Calculated properties

formula  space group  system  theory  remark  result
H at a Σ = 7 (0001) twist boundary in hcp Ru  -  Γ = 1/1.33 atoms/nm²  RPBE  the same calculation in r2SCAN missed its lab check  min E_seg vs. interstitial solute in bulk Ru (E_seg < 0: segregation favored) -0.20 eV
amorphous InGaZnO4  -  O atom (bonded to 2 In and 1 Ga; 3.13 Å from the defect) at an O vacancy holding two H (charge +2; as one H on metal and a hydroxyl; the missing O was bonded to 2 Ga and 1 Zn; nearest metals Ga at 2.0 Å, Zn at 2.1 Å, Ga at 2.5 Å, Ga at 3.1 Å and In at 3.4 Å)  LAK on r2SCAN geometries  such values missed their lab check; a learned potential made the glass  ¹⁷O quadrupolar coupling constant C_Q 5.14 MHz
amorphous phase of In-Ga-Zn-O with 1:3:2 cation stoichiometry  -  O atom (neighbours Ga at 1.82 Å (which has 4 O), Ga at 1.91 Å (6 O), Zn at 2.00 Å (5 O)), defect-free, melt-quenched sample 1, broadened by 1 eV, energy scale aligned to the experimental peak of ZnO  r2SCAN with a full core hole  such values missed their lab check; a learned potential made the glass  oxygen K-edge XAS onset (0.25 Mb cross-section threshold) 532.28 eV; intensity-weighted mean energy of the O K-edge absorption (528–548 eV) 538.89 eV; E_peak (O K-edge XAS, peak 1 of 2) 535.2 eV; energy of the 2nd of 2 peaks in the O K-edge XANES 542.0 eV
CH3C(CH)OH on Ru/Si-terminated RuSi(110) (CsCl prototype)  -  -  rev-vdW-DF2  -  Bader net charge Q_ads -0.77 e; adsorption-induced work function shift Δφ for a surface area of 0.97 nm² per adsorbate -0.51 eV; ω_max of the adsorbate (harmonic) 3338 cm-1
ionizing electron–Co(CO)(NO)(PH3) collision producing Co(NO)(PH3) + CO⁺ + 2e in the gas phase  -  -  PBE0-D3(BJ)//ωB97X-D3(BJ)  not checked against measurements  thermochemical threshold at 0 K 15.62 eV
threefold-coordinated Ga atom with one dangling bond and three As neighbours, near the interface between Al2O3 and In0.5Ga0.5As(110)  -  1.1 Å into the In0.5Ga0.5As from interface 1, its upper (110) face against Al2O3  TASK  one site in one model; one charge is only metastable; the same calculation in HSE06 failed its lab check on Si and SiC  defect transition level (+1/0) above EV of In0.5Ga0.5As 0.91 eV; defect transition level (+1/-1) above EV of In0.5Ga0.5As 0.87 eV; defect transition level (0/-1) above EV of In0.5Ga0.5As 0.84 eV
a shorted capacitor of tetragonal (P4mm) BaTiO3 (001) between LaO-ended LaNiO3(001) electrodes  -  17 cation planes thick, ending in TiO2, cubic perovskite LaNiO3 strained to fit the film, abrupt single-domain model, planes counted from the interface that the polarization points away from  r2SCAN+rVV10  not checked against measurements  layer-averaged cation Bader charge (cation layer 13) 2.30 e; layer-averaged cation Bader charge (cation layer 14) 1.56 e; layer-averaged cation Bader charge (cation layer 15) 2.30 e; layer-averaged cation Bader charge (cation layer 16) 1.56 e; layer-averaged cation Bader charge (cation layer 17) 2.29 e
the aqueous cleavage of the Si-Br bond of Si(SiH3)3-Br (a cluster model of silicon after a halogen's etch) by F⁻  -  3 further explicit waters, etchant at 1 mol/L, associative path  ωB97M-V/SMD//B3LYP-D4  this method missed its lab check; no saddle was found, so a constrained structure stands in for it  TS1 electronic energy relative to the free reactants (Si-F bond forms) -26.6 kJ/mol; ΔE_elec of the Si–Br bond-breaking transition state TS2 vs. separated reactants -59.6 kJ/mol
gaseous IrI4  -  name: iridium tetraiodide  CCSD(T)//ωB97X-D3(BJ)  not checked against measurements; a ground state's spin is unsure  electron affinity (adiabatic) 3.89 eV
aqueous cleavage of the Ge-H bond of GeH(GeH3)2-H (a cluster model of germanium) by HO2⁻ (keeping its O-O bond)  -  3 more waters included explicitly, 1 mol dm⁻³ etchant, proceeds directly with no adduct  LC-ωPBE-D3(BJ)/SMD//B3LYP-D4  this method missed its lab check  G(reactant complex) − G(separated reactants) at 25 °C 15.5 kJ/mol; ΔG‡ vs. separated reactants (Ge–O formation, Ge–H cleavage, H transfer, 25 °C) 136.8 kJ/mol; ΔGPC relative to isolated reactants (T = 25 °C) 24.0 kJ/mol
H_i defect in amorphous Ga-Zn oxide, cation ratio Ga:Zn = 1:2  -  -  r2SCAN  a learned potential made the glass; not checked against measurements; the RPA puts such levels lower in energy  between-sample standard deviation of the +1/-1 thermodynamic transition level, with each charge state at its energetically most favorable site and the -1 state restricted to the hydride 0.22 eV; σ over samples of E(+1/-1), each charge state at its most stable site 0.20 eV
the reaction cyclo[C(CH2CH3)CH2CH2CH2CH]* → cyclo[C(CH2CH3)CH2CH2CHCH]* + H* on Al/Ir-terminated IrAl(110)  -  -  harmonic transition-state theory on RPBE//rev-vdW-DF2  -  log10 of the reverse rate constant in s⁻¹ at 300 °C, per site at unit coverages 5.5; log10 of the probability of reaction per surface impingement from the gas at 300 °C -13.1
diamond cubic Si  -  substitutional iron, lowest-energy configuration for each charge state  HSE06  -  lowest eigenvalue of the elastic dipole tensor in charge state +1, with the Fermi level at the VBM (positive for lattice expansion) -1.4 eV; intermediate principal value of the elastic dipole tensor (positive = expansive) for charge state +1, Fermi level at the VBM -1.4 eV; highest elastic dipole principal value for the defect with charge +1, Fermi level at the top of the valence band (expansion positive) 6.4 eV
(0001) face of α-quartz SiO2 with 9.7 geminal silanols per nm², after 6.3 OH per nm² were substituted by F  -  reaction OH(surface) + 1/2 F2(g) → F(surface) + 1/2 O2(g) + 1/2 H2(g), cell area 1.44 nm²  r2SCAN+rVV10  not checked against measurements  mean energy change of the reaction on going from zero to this coverage -0.53 eV
t-phase ZrO2 (space group P42/nmc)  -  in-plane lattice fixed to the polar phase's (001) plane at -1% biaxial strain, most stable orientation of this phase  r2SCAN+rVV10  this method missed its lab check  ⟨ε^S⟩, static relative permittivity 44.0; static relative permittivity perpendicular to the film plane, strain held fixed, 4-fold axis lying in the plane 60.0; smallest principal component of the clamped static dielectric tensor 18.1; second-largest principal static permittivity at constant strain 53.9; ε_max^S (static, largest principal value) 60.0
Al surface vacancy on CuAl(11-1) (C2/m, Al-terminated)  -  most stable displacive 1×1 reconstruction found, indexed in the β = 125° cell  PBEsol  the same calculation in r2SCAN missed its lab check on pure metals' adatoms; its lowest form is Al vacancy plus Al on Cu's site plus Cu on Al's site; another, rearranged cut of this plane is lower; this form of the face wouldn't be stable in equilibrium; the path runs obliquely to this direction  Em (∥ [1-10]) 1.62 eV; E_f + Em, diffusion ∥ [1-10], stoichiometric, 300 °C 1.97 eV; energy difference ΔE (saddle point minus unreconstructed defect) for the [1-10] migration path 1.57 eV; migration barrier perpendicular to [1-10] 1.62 eV; ΔEf + ΔEm for diffusive transport perpendicular to [1-10], stoichiometric crystal at 300 °C 1.97 eV; energy of the saddle point for diffusion perpendicular to [1-10] with respect to the unreconstructed defect 1.57 eV
MgO  Fm-3m  [111] tensile deformation with full transverse and shear relaxation  r2SCAN  past the first instability in r2SCAN  volumetric strain at a tensile strain of 47.5% 58.9 %; volumetric strain at a tensile strain of 50% 62.8 %
perovskite SrTiO3 with 1 Ti replaced by Zn and 2 Sr by La in a supercell of 8 formula units  -  relaxed to zero stress, lowest-energy configuration sampled, SG P1  HSE06 on r2SCAN+rVV10 geometries  not checked against measurements  calculated bandgap 3.2 eV
the gas-phase dissociative electron attachment e⁻ + SiBr3I → SiBr3⁻ + I  -  -  PBE0-D3(BJ)//ωB97X-D3(BJ)  not checked against measurements  thermochemical threshold at 0 K -0.07 eV
reaction AlH3(N(CH3)3)* → AlH2(N(CH3)3)* + H* on Al-terminated RuAl(100) precovered with 22.3 Ru per nm²  -  A = 1.07 nm²  rev-vdW-DF2  this method missed its lab check on clean surfaces' barriers; the layer is metastable  transition-state energy referenced to the vapour-phase reactant -5.59 eV; ΔΔE_TS (covered − clean, each vs. gas phase) -4.36 eV
PtCaSi  P21/c  at the r2SCAN equilibrium geometry, lattice constants ordered b < a < c  HSE06 + Boltzmann transport with a constant mean free path  not checked against measurements  transverse orbital magnetoresistance ratio averaged over three axes for field times mean free path of 100 T nm 1.3 %; transverse orbital magnetoresistance ratio averaged over three axes for field times mean free path of 1000 T nm 60 %; orbital Δρ/ρ (B ∥ I, three-axis average, Bℓ = 100 T nm) 0.46 %; orbital Δρ/ρ (B ∥ I, three-axis average, Bℓ = 1000 T nm) 12 %
gas-phase dissociation SeCl(SMe)⁻ → SeCl⁻ + SMe  -  -  ωB97M-V//ωB97X-D3(BJ)  not checked against measurements  0 K dissociation energy 1.66 eV
aqueous [Sn(OH)2(H2O)]  -  distorted trigonal pyramidal, singlet  B3LYP-D4/C-PCM with no outer waters  -  highest harmonic vibrational frequency 3807 cm-1
gaseous InCl2(OH2)⁻  -  singlet, anion of: aquadichloroindium  ωB97X-D3(BJ)  -  ZPE 0.722 eV; smallest harmonic wavenumber 79 cm-1; highest harmonic vibrational frequency 3738 cm-1